Calculated properties

We ran r²SCAN on SrCrHO2 (P4/mmm) and found that its field gradient Vzz (H) is 1.20 ×10²¹ V/m², its field gradient's asymmetry (H) is 0.00, its quadrupole coupling size (H) is 0.083 MHz and its highest NQR line (H) is 0.062 MHz. We ran r²SCAN on MgTiSiO5 (Cc) and found that its field gradient Vzz (Mg) is -2.56 ×10²¹ V/m², its field gradient's asymmetry (Mg) is 0.26, its quadrupole coupling size (Mg) is 12.3 MHz, its highest NQR line (Mg) is 3.65 MHz, its field gradient Vzz (Ti) is -5.88 ×10²¹ V/m² and its field gradient's asymmetry (Ti) is 0.80. When trigonal AsIrO6Rh (P-31c, #163) is calculated with r²SCAN, the states at the Fermi level is 0.35 per eV per atom. When monoclinic CsGa2O16P5 (Pc, #7) is calculated with r²SCAN, the distance to the next valence band is 0.00 eV. When rhombohedral Sc-Ru-Pt-In compound Sc4Ru2PtIn (R-3m, #166) is calculated with r²SCAN, the field gradient Vzz (Ru) is -1.59 ×10²¹ V/m², the field gradient's asymmetry (Ru) is 0.00, the quadrupole coupling size (Ru) is 17.6 MHz, the highest NQR line (Ru) is 5.29 MHz, the field gradient Vzz (In) is -1.49 ×10²¹ V/m² and the field gradient's asymmetry (In) is 0.00. We ran r²SCAN on tetragonal ordered Pd3In0.5Al0.5 (P4/mmm, #123) and found that its resistivity times mean free path along worst axis is 10.6 ×10⁻¹⁶ Ω m². When tetragonal lanthanum manganese iridium arsenide La2MnIr3As4 (P-4m2, #115) is calculated with r²SCAN, the nearest neighbours (Ir–As) is 2.46 Å, the nearest neighbours (Mn–As) is 2.58 Å and the nearest neighbours (La–As) is 3.27 Å. When Ba2Zn3InGa4 (P-4m2) is calculated with r²SCAN, the bulk modulus is 52 GPa. We ran r²SCAN on tetragonal Ti-Mn-Fe compound Ti4MnFe (P4/mmm, #123) and found that its interband ε2 (3 eV) is 23 and its interband ε2 (5 eV) is 8.7. We ran r²SCAN shifted to the HSE06 gap on tetragonal potassium sodium palladium hydride KNaPdH4 (I-4m2, #119) and found that its refractive index at long wavelengths is 1.77, its electronic permittivity is 3.15, its refractive index at 589 nm is 1.84, its birefringence at long wavelengths is 0.044, its birefringence at 589 nm is 0.024 and its Abbe number is 15. We ran r²SCAN+rVV10 on orthorhombic BiCa4SSb (Cmcm, #63) and found that its quadrupole coupling size (Sb) is 155 MHz, its highest NQR line (Sb) is 46.4 MHz, its field gradient Vzz (S) is 4.28 ×10²¹ V/m², its field gradient's asymmetry (S) is 0.00, its quadrupole coupling size (S) is 7.19 MHz and its highest NQR line (S) is 3.59 MHz. When Cs5Au4Cl (Immm) is calculated with r²SCAN, the electrons per atom (filled shells, Cs 5p) is 6.0, the band centre from the valence band top (filled shells, Cs 5p) is -7.72 eV, the electrons per atom (filled shells, Au 5d) is 10, the band centre from the valence band top (filled shells, Au 5d) is -1.36 eV, the electrons per atom (filled shells, Cl 3p) is 5.8 and the band centre from the valence band top (filled shells, Cl 3p) is -1.95 eV. When rhombohedral Cs-K-Hg-Bi compound Cs2K2HgBi2 (R-3m, #166) is calculated with r²SCAN+rVV10, the distance to the next valence band is 0.25 eV. When orthorhombic Sr-Cu-Zn compound SrCu5Zn7 (Imm2, #44) is calculated with r²SCAN, the volume is 14.7 Å³/atom. When monoclinic titanium tantalum telluride TiTaTe4 (P2/m, #10) is calculated with r²SCAN+rVV10, the calculated band gap with spin-orbit coupling is 0.00 eV. When orthorhombic cesium lithium indium phosphide Cs2LiInP2 (Ibam, #72) is calculated with r²SCAN+rVV10, the electrons per atom (filled shells, Cs 5p) is 5.9, the band centre from the valence band top (filled shells, Cs 5p) is -9.49 eV, the electrons per atom (filled shells, In 5s) is 1.0, the band centre from the valence band top (filled shells, In 5s) is -5.71 eV, the electrons per atom (filled shells, In 5p) is 1.8 and the electrons per atom (filled shells, P 3p) is 4.4. We ran r²SCAN shifted to the HSE06 gap on orthorhombic LaO2SbSe (Cmcm, #63) and found that its refractive index at 589 nm (along a) is 2.86, its refractive index at 589 nm (along b) is 2.67 and its refractive index at 589 nm (along c) is 2.83. We ran r²SCAN on orthorhombic hafnium rhodium silicide Hf3Rh4Si4 (Immm, #71) and found that its mean Bader charge (Hf) is 1.72 e, its mean Bader charge (Rh) is -1.14 e and its mean Bader charge (Si) is -0.15 e. We ran HSE on monoclinic AmCl4Cs2O2 (C2/m, #12) and found that its calculated band gap is 2.25 eV. When triclinic GeSe3Tl2 (P-1, #2) is calculated with r²SCAN+rVV10, the mean electron mass is 0.55 m_e. When monoclinic La-In-Ga compound La3In2Ga4 (C2/m, #12) is calculated with r²SCAN, the states at the Fermi level per eV per atom of its element (La 5d) is 0.79, the states at the Fermi level per eV per atom of its element (La 4f) is 0.061, the states at the Fermi level per eV per atom of its element (In 5s) is 0.007, the states at the Fermi level per eV per atom of its element (In 5p) is 0.18, the states at the Fermi level per eV per atom of its element (Ga 4s) is 0.010 and the states at the Fermi level per eV per atom of its element (Ga 4p) is 0.20. When monoclinic strontium lanthanum telluride Sr3La4Te8 (C2/m, #12) is calculated with r²SCAN+rVV10, the energy of formation is -1.89 eV/atom. When rhombohedral cesium sodium indium bromide CsNa2InBr6 (R3, #146) is calculated with r²SCAN+SOC, the valence spin splitting is 13 meV, the valence spin splitting coefficient α is 0.08 eV Å and the conduction spin splitting is 0.00 meV. When orthorhombic Ni-Ir-Zn compound NiIr2Zn3 (Cmmm, #65) is calculated with r²SCAN, the elastic constant (C11) is 349 GPa, the elastic constant (C12) is 101 GPa, the elastic constant (C13) is 186 GPa, the elastic constant (C22) is 338 GPa, the elastic constant (C23) is 170 GPa and the elastic constant (C33) is 266 GPa.